Simulation summary

According to harmonic transition-state theory on r2SCAN+rVV10//rev-vdW-DF2, the reaction Ru(EtCp)* + O* → Ru* + cyclo[C(CH2CH3)CHCH(O)CHCH]* on Ru(10-11) (remark: the same calculation in rev-vdW-DF2 missed its lab check on barriers; the path may rise further; only an estimate, as no saddle converged) has a log₁₀(k1/s⁻¹), forward step, per site with θ = 1 for each adsorbed reactant, T = 200 °C of -10.1, a log₁₀(k1/s⁻¹), forward step, per site with θ = 1 for each adsorbed reactant, T = 300 °C of -6.3, a log₁₀(k1/s⁻¹), forward step, per site with θ = 1 for each adsorbed reactant, T = 400 °C of -3.7 and a log10 kb (s⁻¹ per site, unit coverages) at 300 °C of 4.7.